{"formula": "SrMg(100) deposited on Mo2N(001)", "xc": "r2SCAN+rVV10", "work of separation [J/m2]": 2.74, "shortest interatomic distance across the interface [angstrom]": 2.85, "ΔΦ (SrMg relative to Mo2N) [eV]": -0.253}
{"formula": "Ta3W deposited on amorphous ZrO2", "xc": "DFT-r2SCAN", "remark": "a learned potential made the glass", "vacuum WF of the gate electrode with the dielectric removed [eV]": 4.02, "unrelaxed interfacial separation energy per unit area [J/m2]": 3.68}
{"formula": "bilayer with GaS on top of PbFI", "xc": "HSE06 with r2SCAN's spin-orbit shift", "calculated energy gap of PbFI [eV]": 2.77, "calculated energy gap of GaS [eV]": 3.30}
{"formula": "HfS2(0001) with an Al(111) overlayer", "xc": "r2SCAN+rVV10 with HSE06 band edges", "remark": "this method failed a lab check: a barrier's change between two metals on one substrate", "barrier height ΦBn [eV]": 0.242, "barrier height ΦBp [eV]": 1.60}
{"formula": "Pnma CaSc2O4(001) on I4/mmm Ca4As2O(001)", "xc": "r2SCAN+rVV10 with HSE06 band edges", "valence band step from Ca4As2O to CaSc2O4 [eV]": -3.22, "conduction band step from Ca4As2O to CaSc2O4 [eV]": 0.117}
{"formula": "LuNbO4(010) with an Y2C(10-14) overlayer", "xc": "r2SCAN+rVV10 with HSE06 band edges", "remark": "this method failed a lab check: a barrier's change between two metals on one substrate", "barrier height ΦBn [eV]": 0.495, "barrier height ΦBp [eV]": 4.71}
{"formula": "Ta(100) deposited on OsAl2(001), coincidence cell 2", "xc": "r2SCAN+rVV10", "shortest interatomic distance across the interface [angstrom]": 2.86, "interfacial dipole [eV]": 0.895}
{"formula": "In0.1875Al0.0625Ga0.75N–InGaN (6.25% In) heterointerface on GaN(10−10)", "xc": "HSE06+SOC", "conduction band step from In0.1875Al0.0625Ga0.75N to In0.0625Ga0.9375N [eV]": 0.225, "calculated energy gap of In0.1875Al0.0625Ga0.75N [eV]": 2.71, "calculated energy gap of In0.0625Ga0.9375N [eV]": 2.99}
{"formula": "Cmcm InBr(010) on Pm-3m BaSnO3(100)", "xc": "r2SCAN+rVV10 with HSE06 band edges", "valence band step from BaSnO3 to InBr [eV]": 2.18, "conduction band step from BaSnO3 to InBr [eV]": 0.902}
{"formula": "MnFeGa", "sg": "Pnma", "case": "(101) surface", "xc": "DFT-r2SCAN", "E_surf [J/m2]": 1.74}
{"formula": "NbSi2(10-10) deposited on CaBr2(110)", "xc": "r2SCAN+rVV10", "shortest interatomic distance across the interface [angstrom]": 2.72, "interfacial dipole [eV]": -0.611}
{"formula": "HfGeTe4(010) deposited on SnO2(100)", "xc": "r2SCAN+rVV10", "work of separation [J/m2]": 0.231, "shortest interatomic distance across the interface [angstrom]": 2.92, "interfacial dipole [eV]": -1.34}
{"formula": "Be(0001) on La2O3(0001) (A-type sesquioxide structure)", "xc": "r2SCAN+rVV10", "metal–substrate distance [angstrom]": 2.22}
{"formula": "BL NiTe", "xc": "r2SCAN+rVV10", "remark": "this method failed a lab check: work of separation", "work of separation [J/m2]": 0.603}
{"formula": "film of CaTe(100) on InSb(100), coincidence cell 2", "xc": "r2SCAN+rVV10 with HSE06 band edges", "valence band step from InSb to CaTe [eV]": -1.19, "conduction band step from InSb to CaTe [eV]": 0.745}
{"formula": "film of Cu2CdGeSe4(001) on LiI(100)", "xc": "r2SCAN+rVV10 with HSE06 band edges", "valence band step from LiI to Cu2CdGeSe4 [eV]": 1.32, "conduction band step from LiI to Cu2CdGeSe4 [eV]": -2.81}